Simulation summary

Calculations on the aqueous speciation reaction [Hf(OH)4(H2O)2] + C2H5NO2 = [Hf(C2H5NO2)(OH)4(H2O)] + H2O (ligand, in any protonation state: glycinate) with LC-ωPBE-D3(BJ)/SMD//B3LYP-D4 with no outer waters (remark: not checked against measurements, and ωB97M-V/SMD's mean absolute error on binding constants is 8.1 log units) yield a log K at 25 °C of 4.3. Calculations on the aqueous equilibrium [TiCl(OH)(H2O)4]²⁺ + Cl⁻ + H⁺ ⇌ [TiCl2(H2O)4]²⁺ + H2O with ωB97M-V/C-PCM//B3LYP-D4 with no outer waters and a literature proton hydration energy (remark: not checked against measurements, and ωB97M-V/SMD's mean absolute error on binding constants is 8.1 log units) yield a log K at 25 °C of -12.1. Calculations on the aqueous equilibrium [TeCl3(OH)(H2O)] + Cl⁻ + H⁺ ⇌ [TeCl4(H2O)2] with PBE0-D3(BJ)/SMD//B3LYP-D4 with no outer waters and a literature proton hydration energy (remark: not checked against measurements, and ωB97M-V/SMD's mean absolute error on binding constants is 8.1 log units) yield a log K at 25 °C of 1.7. With PBE0-D3(BJ)/SMD//B3LYP-D4 with 12 explicit outer waters, we obtain for the substitution step from [NbOF4(H2O)]⁻ to [NbF5(OH)]⁻ in water (HF consumed, H2O released) (remark: not checked against measurements, and ωB97M-V/SMD's mean absolute error on binding constants is 1.8 log units) a log K at 25 °C of -1.6. With ωB97M-V/C-PCM//B3LYP-D4 with no outer waters, we obtain for the aqueous equilibrium [NbO(O2)(OH)(H2O)3] + H2O2 ⇌ [Nb(O2)2(OH)(H2O)3] + H2O (ligand, in any protonation state: peroxide) (remark: not checked against measurements, and ωB97M-V/SMD's mean absolute error on binding constants is 8.1 log units) a log K at 25 °C of 3.5. Calculations on the aqueous-phase association [Sb(OH)3] + C2H8O7P2 ⇌ [Sb(C2H6O7P2)(OH)(H2O)2] (ligand, in any protonation state: 1-hydroxyethane-1,1-diphosphonate) with ωB97M-V/SMD//B3LYP-D4 with 12 explicit outer waters (remark: not checked against measurements, and ωB97M-V/SMD's mean absolute error on binding constants is 1.8 log units) yield a log K at 25 °C of 6.7 and a standard Gibbs free energy of reaction at 25 °C of -38.5 kJ/mol. With ωB97M-V/C-PCM//B3LYP-D4 with no outer waters, we obtain for the aqueous equilibrium [MoO2F2(OH)]⁻ + HF ⇌ [MoO2F3(H2O)]⁻ (remark: not checked against measurements, and ωB97M-V/SMD's mean absolute error on binding constants is 8.1 log units) a log K at 25 °C of 6.7. With ωB97M-V/SMD//B3LYP-D4 with 12 explicit outer waters plus a DLPNO-CCSD(T) correction found without them, we obtain for the aqueous speciation reaction [WO2(OH)2(H2O)2] + H2O2 = [WO(O2)(OH)2(H2O)2] + H2O (ligand, in any protonation state: peroxide) (remark: not checked against measurements, and ωB97M-V/SMD's mean absolute error on binding constants is 1.8 log units) a log K at 25 °C of 3.7. Calculations on the exchange equilibrium [HfF4(OH)2]^2- + HF <=> [HfF5(OH)]^2- + H2O in aqueous medium with ωB97M-V/SMD//B3LYP-D4 with 12 explicit outer waters plus a DLPNO-CCSD(T) correction found without them (remark: not checked against measurements, and ωB97M-V/SMD's mean absolute error on binding constants is 1.8 log units) yield a log K at 25 °C of 7.6. With PBE0-D3(BJ)/SMD//B3LYP-D4 with 12 explicit outer waters, we obtain for the reaction of [Sn(OH)4(H2O)2] with C6H6O2 in water to give [Sn(C6H4O2)(OH)2(H2O)2] and 2 H2O (ligand, in any protonation state: catecholate) (remark: not checked against measurements, and ωB97M-V/SMD's mean absolute error on binding constants is 1.8 log units) a log K at 25 °C of 7.2. Calculations on the aqueous equilibrium [Zr(OH)2(H2O)6]²⁺ + C2H4O2 ⇌ [Zr(C2H3O2)(OH)(H2O)6]²⁺ + H2O (ligand, in any protonation state: acetate) with r2SCAN-D4/SMD//B3LYP-D4 with no outer waters (remark: not checked against measurements, and ωB97M-V/SMD's mean absolute error on binding constants is 8.1 log units) yield a log K at 25 °C of 1.5. Calculations on the substitution step from [WO3(OH)]⁻ to [WO2(C4H4O6)(OH)]⁻ in water (C4H6O6 consumed, H2O released) (ligand, in any protonation state: L-tartrate) with LC-ωPBE-D3(BJ)/SMD//B3LYP-D4 with no outer waters (remark: not checked against measurements, and ωB97M-V/SMD's mean absolute error on binding constants is 8.1 log units) yield a log K at 25 °C of 7.4.